Calculated properties

When V on Si's site with added H near the interface of nitrided SiO2 on the polar faces of 4H-SiC (3.1 Å into the 4H-SiC from interface 1, the Si face, (0001), of 4H-SiC against nitrided SiO2) is calculated with HSE06 (remark: one site in one model), the net spin moment (charge state 0) is 2 μB and the largest Hirshfeld spin of one atom, on V (charge state 0) is 1.72 μB.
We ran r2SCAN on HSE06 geometries on Li on Ga's site next to Mg on Ga's site in wurtzite GaN in P63mc (charge -1, spin 1, about Cs symmetry, nucleus: Ga with 4 N at 1.92 to 1.96 Å, 1.92 Å from the atom with the most spin, mean of 2 alike) and found that its quadrupole coupling eQVzz/h of ⁶⁹Ga is 10.2 MHz and its net spin on the atom (in its Voronoi cell) is -0.006 electrons.
We ran HSE06 on a substitutional vanadium impurity at the Zr site in monoclinic zirconia (μ_tot(q = 0) = 1 μB, μ_tot(q = -1) = 2 μB) (remark: the carrier changes its orbital on the way; such barriers missed their lab check, and real ones can be far lower) and found that its Marcus capture barrier (electron capture at charge 0) is 0.44 eV.
When an In atom (bonded to 6 O; 2.63 Å from the defect) at interstitial H (charge -1; as a hydroxyl; nearest metals Zn at 2.6 Å, Zn at 2.6 Å, In at 2.6 Å, In at 2.8 Å and In at 2.8 Å) in amorphous In-Ga-Zn oxide (In:Ga:Zn = 2:1:3) is calculated with r2SCAN (remark: not checked against measurements; a learned potential made the glass; it may ionize in a larger cell; metals trap two of the electrons, and in HSE06 such forms are almost never as stable as charge +1; includes a lasting rearrangement of the glass; without the cell's charged background, about 0.2 eV higher per unit of positive charge; with the core hole its sign may differ), the initial-state In 1s binding-energy shift (relative to its element's mean in the defect-free film) is 0.03 eV and the initial-state In 1s binding-energy shift (relative to the same atom without the defect) is 0.08 eV.
When a surface Cu atom (bonded to H and 9 Cu, and to Si of the adsorbate; 0.2 Å above the adsorbate-free surface's top heavy atom) beside the adsorbed product of the step SiH2* → SiH* + H* (earlier: SiH4 dissociates at its bond to H, then the fragment gives H to the face) on adsorbate-free Cu(111) (at a coverage of 1.14/nm²) is calculated with RPBE ΔSCF on r2SCAN+rVV10 geometries (remark: its lab check passed, but had no case like this; the product may have lower forms), the core-level Cu 2p3/2 binding energy (from the Fermi level, calibrated to one measured line) is 932.72 eV and the core-level Cu 2p3/2 binding-energy shift (relative to the substrate's own line) is -0.09 eV.
When a pair made of a substitutional Si impurity at the Al site and a substitutional C impurity at the Al site (Si_Al–C_Al) in alpha-alumina (charge +1, spin 1/2, about C3 symmetry, nucleus: Al with 6 O at 1.88 to 1.96 Å, 2.76 Å from the atom with the most spin) is calculated with HSE06 (remark: the isotropic part lacks core polarization), the isotropic ²⁷Al hyperfine coupling a is -6.78 MHz and the axial ²⁷Al hyperfine coupling b (A∥ = a + 2b) is 1.54 MHz.
When the dissociation of adsorbed CH₃OH into adsorbed CH₂OH and H on CH₂CHCH₂-precovered Ir(211) (1.8 CH₂CHCH₂ per nm²) (periodic surface cell of 1.09 square nanometres) is calculated with harmonic transition-state theory on r2SCAN+rVV10//rev-vdW-DF2 (remark: the same calculation in rev-vdW-DF2 missed its lab check on clean surfaces' barriers; any barrier to entering the layer is left out), the log10 of the reaction probability per collision from the gas (300 °C, if the layer doesn't block it) is -0.1.
When gaseous Ir(acac)(cod) (name: (acetylacetonato)(1,5-cyclooctadiene)iridium) is calculated with G0W0@ωB97X-D3(BJ)//ωB97X-D3(BJ) (remark: not checked against measurements), the binding energy of occupied level 19 (counted from the highest, with levels of like energy grouped) is 14.3 eV, the binding energy of occupied level 20 (counted from the highest, with levels of like energy grouped) is 14.4 eV, the binding energy of occupied level 21 (counted from the highest, with levels of like energy grouped) is 15.0 eV, the binding energy of occupied level 22 (counted from the highest, with levels of like energy grouped) is 15.3 eV, the binding energy of occupied level 23 (counted from the highest, with levels of like energy grouped) is 16.0 eV and the binding energy of occupied level 24 (counted from the highest, with levels of like energy grouped) is 16.4 eV.
When the etch step (*O)2SiF2 + Cl(g) → (*O)SiClF2 + *O• (Cl• breaking the Si-O back bond, from the Si side) on α-quartz SiO2(0001) with 9.7 F per nm² (1.44 nm² cell) is calculated with rev-vdW-DF2//r2SCAN+rVV10 (remark: not checked against measurements; without the halogen atom's spin-orbit coupling), the adsorption energy before reaction (negative if bound) is -0.14 eV and the reaction energy (from the separated reactants to the product) is 1.06 eV.
We ran r2SCAN+rVV10 on the reaction Si-Si + CH3OH → Si-OCH3 + H-Si of one molecule with one Si-Si bond in hydrogenated amorphous silicon carbide (SiC:H) with 42% H (modelled as Si40C44H60) (at one 2.38 Å bond picked as typical, with the attacked Si bonded to 3 C and 1 Si, and the leaving Si to 3 C and 1 Si at angles of 97°, 109° and 115° to the bond, at the transition state) (remark: the glass is a bond-switching model; other bonds change too) and found that its Bader charge of the attacked Si is 2.42 e, its Bader charge of the leaving Si is 1.84 e, its Bader charge of the molecule's O is -1.32 e and its Bader charge of the transferred H is 0.17 e.
We ran DD-r2SCAN on a substitutional Al impurity at the Ti site (Al_Ti) in rutile titanium dioxide (μ_tot(q = 0) = 1 μB, μ_tot(q = -1) = 0 μB) (remark: depends on the cell's size) and found that its mass-weighted displacement ΔQ between the charge states (0/-1) is 4.03 amu^½ Å and its largest displacement of an atom between the charge states (0/-1) is 0.25 Å.
When the aqueous cleavage of the Ga-O bond of Ga(OH)2(H2O)-OSi(OH)3 (a cluster model of a silicate of Ga) by HF2⁻ (3 further explicit waters, etchant at 1 mol/L, a path on which the metal first binds the new group) is calculated with ωB97M-V/C-PCM//B3LYP-D4 (remark: this method missed its lab check; includes the metal's uptake of water; the metal may hold too few waters; forms with a further bridge, which can be much lower, were left out), the Gibbs energy of the reactant complex relative to the separated reactants (25 °C) is -18.3 kJ/mol and the Gibbs energy of the third transition state relative to the separated reactants (H transfer, 25 °C) is -26.9 kJ/mol.
We ran r2SCAN on an In atom (bonded to 5 O at 2.06 to 2.23 Å) in amorphous In-Ga-Zn-O (In:Ga:Zn = 3:2:1) (pristine structure from quench run 7) (remark: such values missed their lab check, which had only other elements; a learned potential made the glass) and found that its quadrupole coupling C_Q of ¹¹⁵In is -114 MHz and its field-gradient asymmetry η is 0.83.
We ran r2SCAN on Mn substituting for Ti at the (131) twin boundary in C54 TiSi2 (substituting for Ti 1.3 Å from the boundary plane, one solute atom per 0.73 nm², with a the shortest axis and c the longest) (remark: not checked against measurements) and found that its segregation energy from a substitutional site in bulk TiSi2 (negative if bound) is 0.01 eV.
We ran r2SCAN on HSE06 geometries on a pair made of a F interstitial and a substitutional vanadium impurity at the Si site in 4H-silicon carbide in P6₃mc (4H polytype, charge +1, spin 1/2, on the quasi-cubic site of Si, about C1 symmetry, nucleus: F with 1 C at 1.44 Å and 1 V at 1.85 Å, part of the defect, 1.85 Å from the atom with the most spin) (remark: in a test radical the isotropic part was over 25% off the all-electron value) and found that its isotropic ¹⁹F hyperfine coupling a is 38.9 MHz and its axial ¹⁹F hyperfine coupling b (A∥ = a + 2b) is 11.2 MHz.
We ran r2SCAN+rVV10 on an isolated slab with 8 metal-atom layers built from bulk P21/c HfO₂ in the (1̄01) orientation (3 NH₃ adsorbed on each surface per 35 Å² cell) (remark: not checked against measurements) and found that its effective coordination number in cation layer 1 (counted from the surface, mean of both faces) is 6.3, its effective coordination number in cation layer 2 (counted from the surface, mean of both faces) is 6.8, its effective coordination number in cation layer 3 (counted from the surface, mean of both faces) is 6.7 and its effective coordination number in cation layer 4 (counted from the surface, mean of both faces) is 6.7.
When the reaction Ta-O + HBr → Ta-Br + H-O of one molecule with one Ta-O bond in amorphous Ta2O5 (at one 1.9 Å bond picked for a low transition state and for a low product, with the attacked Ta bonded to 5 O, and the leaving O to 2 Ta at an angle of 147° to the bond) is calculated with r2SCAN+rVV10 (remark: this method missed its lab check on reaction energies; a learned potential made the glass; other bonds change too; the search is unsure in glasses with a metal; the attacked bond doesn't fully break), the reaction energy (from the free gas and the empty glass, negative if favourable) is -0.42 eV.
We ran r2SCAN on a substitutional Ge impurity at the Nb site (Ge_Nb) in niobium trialuminide in I4/mmm (remark: not checked against measurements) and found that its solution energy (against bulk Ge and bulk Nb) is 4.49 eV.
We ran r2SCAN+rVV10 on the reaction W-O + HF → W-F + H-O of one molecule with one W-O bond in WO₃ in the amorphous state (1.69 Å W–O, a typical choice, attacked W with 6 O around it, leaving O with 1 W around it) (remark: a learned potential made the glass; its cells are open ones, with large voids; the attacked bond doesn't fully break) and found that its zero-point correction to the transition-state energy (relative to the free gas and the empty glass) is -0.02 eV and its zero-point correction to the reaction energy (from the free gas and the empty glass) is 0.11 eV.
When an O atom (in C3NiO3; bonded to C; one of 3 alike) of the adsorbed product of the step Ni(CO)4 → Ni(CO)3* + CO* on adsorbate-free Al(111) (at a coverage of 0.91/nm²) is calculated with RPBE ΔSCF on r2SCAN+rVV10 geometries (remark: its lab check passed, but had no case like this; the product may have lower forms), the core-level O 1s binding energy (from the Fermi level, calibrated to one measured line) is 532.85 eV.
When a pair made of a substitutional S dopant and a substitutional Pt dopant (S_Si–Pt_Si) in diamond cubic silicon (spin-polarized, total moment 1 μB at charge state -1 and 0 μB at charge state -2, not the lowest-energy structure but a metastable one at charge state -1) is calculated with HISS (remark: it has rearranged away from the named sites; one charge is never the lowest (negative U); such values missed their lab check), the vertical emission energy if radiative (electron capture at charge -1) is 0.49 eV, the vertical photoionization energy (electron release from charge -2) is 1.09 eV, the vertical emission energy if radiative (hole capture at charge -2) is 0.33 eV and the vertical photoionization energy (hole release from charge -1) is 0.93 eV.
When an ordered monolayer of the thiol C6H5F9S (R-SH → RS* + ½ H2, R = 1H,1H,2H,2H-perfluorohexyl) on bare Ta(110) substrate (coverage 3.26 molecules nm⁻², 1 per surface cell) is calculated with rev-vdW-DF2, the number of gauche bonds in the tails is 0 per cell, the mean number of bonds to the surface is 4 per molecule and the mean bond length from the molecule's S to the surface's Ta is 2.59 Å.
When vacancy-assisted Li migration in Al₃Ru₂ in I4/mmm (substituting for Al, as a complex with a vacant Al site) is calculated with optB86b-vdW on r2SCAN geometries (remark: not checked against measurements; an upper bound; activation energies built on it missed their lab check), the migration barrier (within the (001) plane) is 0.76 eV, the upper bound on the migration barrier (in all three dimensions) is 2.59 eV and the top of the highest hop in which the guest moves (above the lowest guest-vacancy pair) is 0.28 eV.
We ran HSE06 on r2SCAN geometries on a Zn atom (bonded to 4 O at 1.91 to 2.05 Å) in amorphous In-Ga-Zn-O (In:Ga:Zn = 2:1:2) (pristine structure from quench run 7) (remark: such values missed their lab check; a learned potential made the glass) and found that its quadrupole coupling C_Q of ⁶⁷Zn is -21.3 MHz.
We ran RPBE//rev-vdW-DF2 on CH3CH(CH3)NC(CH2)NC(CH2)CH3 adsorbed on Al/Cu-terminated η2-CuAl(001) (axes b < c < a) (remark: the same calculation in rev-vdW-DF2 missed its lab check) and found that its formation energy (against CH4(g), NH3(g) and H2(g)) is 9.00 eV.
When a pair made of a H interstitial and an O vacancy (Hᵢ–V_O) in A-lanthanum oxide (charge +1, at a 6-fold site of O, D3d symmetry, local vibrational mode: the highest of 2) is calculated with r2SCAN (remark: the H fills the vacancy), the harmonic wavenumber is 789 cm-1, the harmonic wavenumber (70-site cell, one k-point) is 790 cm-1 and the harmonic wavenumber (D in place of the defect's H) is 579 cm-1.
When the etch step NF3(g) → F (on 1 Mg) + NF2 (on 3 Mg and 1 O), with the surface's O-Mg and Mg-O parted (NF3 breaking its N-F bond) on bare (100)-oriented MgO substrate (lateral cell size: 1.41 nm²) is calculated with r2SCAN+rVV10 (remark: charges from the smooth valence density), the total Bader charge of the atoms that came from the gas (at the transition state) is -0.48 e and the total Bader charge of the atoms that came from the gas (with the products adsorbed) is -1.00 e.
We ran rev-vdW-DF2 on the reaction Ni(acac)2(g) + 23 O3(g) → Ni(s) + 10 CO2(g) + 23 O2(g) + 7 H2O(g) (acac: acetylacetonate) (remark: this method missed its lab check, putting depositions too far uphill) and found that its electronic reaction energy is -77.29 eV, its reaction free energy with each gas at 1 bar (200 °C) is -88.03 eV, its reaction free energy with each gas at 1 bar (300 °C) is -90.32 eV and its reaction free energy with each gas at 1 bar (400 °C) is -92.56 eV.
We ran r2SCAN on GB diffusion of O in bcc Nb (along the Σ5(310)[001] STGB) (remark: this method missed its lab check) and found that its migration barrier of the interstitial O (along [001]) is 0.48 eV and its migration barrier of the interstitial O (along [1-30]) is 0.48 eV.
When an O atom (neighbours Zn at 1.88 Å (which has 4 O), Zn at 1.89 Å (4 O), Zn at 1.90 Å (5 O)) in gallium zinc oxide (amorphous, 1 Ga per 2 Zn) (quenched sample no. 1, free of defects, convolved with a 1 eV broadening function, energies calibrated on the observed peak of ZnO) is calculated with r2SCAN with a full core hole (remark: not checked against measurements; a learned potential made the glass), the peak cross-section of the O K-edge absorption (1st of 3 peaks) is 1.03 Mb, the peak cross-section of the O K-edge absorption (2nd of 3 peaks) is 0.46 Mb and the peak cross-section of the O K-edge absorption (3rd of 3 peaks) is 0.42 Mb.
We ran r2SCAN molecular dynamics on a PKA on the Sb sublattice of gallium antimonide in F4̄3m (PKA bonded to 4 Ga, 144-atom supercell, T = 0 K, recoil about 3° off [1̄1̄1̄] and 3° from the direction to a bonded neighbor, impact parameter 0.1 Å with the Ga atom 2.6 Å ahead) (remark: not checked against measurements; from the kinematics of one head-on collision with a free atom) and found that its minimum H ion energy to give the threshold recoil (for any lasting damage) is 243 eV, its minimum He ion energy to give the threshold recoil (for any lasting damage) is 64.3 eV, its minimum B ion energy to give the threshold recoil (for any lasting damage) is 26.5 eV, its minimum F ion energy to give the threshold recoil (for any lasting damage) is 17.0 eV, its minimum Ar ion energy to give the threshold recoil (for any lasting damage) is 10.7 eV and its minimum As ion energy to give the threshold recoil (for any lasting damage) is 8.41 eV.
We ran HSE06 on r2SCAN geometries on an O atom (bonded to 4 Zn at 1.86 to 2.06 Å) in gallium zinc oxide (amorphous, 1 Ga per 5 Zn) (pristine structure from quench run 4) (remark: such values missed their lab check; a learned potential made the glass) and found that its quadrupole coupling C_Q of ¹⁷O is 2.20 MHz.